First-principles data

With DFT (PBE), we obtain for hafnium germanate in P4̄m2 (P = 3 GPa) (remark: doubtful) a mean electronic dielectric constant ε_∞ of 5.812 and an orientationally averaged refractive index in the long-wavelength limit of 2.411.
Calculations on In₂GaAlN₄ in Cm with DFT (PBE) (remark: doubtful) yield a mean electronic dielectric constant ε_∞ of 7.413 and an orientationally averaged refractive index in the long-wavelength limit of 2.723.
With DFT (PBEsol), we obtain for Mg4CuGaO6 in P2/m (remark: doubtful) a mean electronic dielectric constant ε_∞ of 4.280 and an orientationally averaged refractive index in the long-wavelength limit of 2.069.
With DFT (PBEsol), we obtain for MgCdTe2 in R3m (-0.75% biaxial strain in the (0001) plane) (remark: doubtful) a mean electronic dielectric constant ε_∞ of 7.008 and an orientationally averaged refractive index in the long-wavelength limit of 2.647.
Measurements on Sb2Se3 (Pnma) find an electronic permittivity of 15.1 (Sb2S3 type, single crystal, along c, 300 K, infrared reflectivity) and a refractive index of 4.05 (at 1550 nm, crystalline state, ellipsometry). With PBE+D3(BJ), we obtain for Sb2Se3 in Pnma (remark: doubtful) a mean electronic dielectric constant ε_∞ of 22.33 and an orientationally averaged refractive index in the long-wavelength limit of 4.726.
With r²SCAN+D3(BJ), we obtain for hafnium zirconate in Pc a mean electronic dielectric constant ε_∞ of 4.699 and an orientationally averaged refractive index in the long-wavelength limit of 2.168.
Experimentally, LiNbO3 (R3c) has an electronic permittivity of 4.5 (single crystal, at 1060 nm, square of refractive index at 1.06 um). Calculations on ferroelectric lithium metaniobate in R3c with DFT (PBEsol) yield a mean electronic dielectric constant ε_∞ of 5.483.
Experimentally, unstrained HgSe (F-43m) has a refractive index of 3.46 (at 589 nm). Experimentally, unstrained HgSe (cubic, F-43m) has an electronic permittivity of 11. Calculations on cinnabar-type mercury(II) selenide ((101̄0) plane strained biaxially by +4.5%, remaining dimensions unchanged) with DFT (PBEsol) (remark: doubtful) yield a mean electronic dielectric constant ε_∞ of 10.86 and an orientationally averaged refractive index in the long-wavelength limit of 3.296.